alpha-gallium(III) nitride, Ga-site vacancy neighboring In substituting for Ga, charge -1, spin 1, about Cs symmetry, nucleus: Ga with 4 N at 1.92 to 1.95 Å, 1.93 Å from the atom with the most spin, mean of 2 alike / PBEsol on HSE06 geometries (remark: the sign means little, as η is near 1) / quadrupole coupling eQVzz/h of ⁶⁹Ga: -9.63 MHz
monoclinic gallium(III) oxide, Zn substituting for Ga neighboring Ge substituting for Ga, charge +1, spin 1/2, on the Ga site with 4 O at a mean 1.84 Å and the Ga site with 4 O at a mean 1.84 Å, about C1 symmetry, nucleus: Ga with 4 O at 1.83 to 1.87 Å, 3.27 Å from the atom with the most spin / DFT-HSE06 / quadrupole coupling eQVzz/h of ⁶⁹Ga: 19.6 MHz / field-gradient asymmetry η: 0.87 / net spin on the atom (in its Voronoi cell): -0.003 electrons / net s spin on the atom (in its PAW sphere): -0.002 electrons / net p spin on the atom (in its PAW sphere): -0.003 electrons / net d spin on the atom (in its PAW sphere): 0.001 electrons